* La2NTe in No. 66, substitutional Br impurity at the Te site, 1 in 8: BEEF-vdW density of states within about 0.4 eV of the Fermi energy 0.557 states/eV per atom
* ZrAg5 in No. 123, substitutional Cd impurity at the Ag site (site 3 of 3), 1 in 20: HISS density of states within about 0.4 eV of the Fermi energy 0.443 states/eV per atom
* Cs2TcCl4I2 in No. 139, neutral vacancy on the Cs sublattice, 36-atom cell: rev-vdW-DF2 density of states within about 0.4 eV of the Fermi energy 0.889 states/eV per atom
* ordered Cd0.4Hg0.2Zn0.4S in No. 8: r²SCAN m_h* (harmonic average over directions) 0.350 m0
* NiAs-type SnCu in P63/mmc, Mg substituting for Sn, 1 in 16: r²SCAN energy of substitution -0.21 eV
* Ti2Nb3N5(010) surface in No. 12, 8.6 Å film: HSEsol (remark: doubtful: it includes the strain energy of another functional's geometry) surface formation energy 1.49 J m⁻²
* MnS2 in No. 164, two-dimensional (2D) nanosheet, 1 layer: LDA magnetization M 0.80 μ_B/atom
* Sc3Mn2PdGe3(010) surface in No. 38, 5.6 Å film: HSE03 (remark: not the ground state) magnetization M 1.03 μ_B/atom
* MoIr5Al4 in No. 123, neutral vacancy on the Mo sublattice, 40-atom cell, from the pure elements: GGA-PBEsol E_form 3.35 eV
* Y2NiGe3 in No. 191, substitutional Zn impurity at the Ni site, 1 in 4: HSE density of states within about 0.4 eV of the Fermi energy 0.291 states/eV per atom
* KNaPtTe2 in Cmc21, Cl substituting for Te (7-fold site), 1 in 12: r²SCAN total spin magnetic moment of the cell 1 μB, maximum spin magnetic moment on a single atom 0.216 μB
* MgZn6Ga2 in No. 71: GGA-PBEsol lowest zone-center optical phonon frequency (negative if imaginary) 40.59 cm⁻¹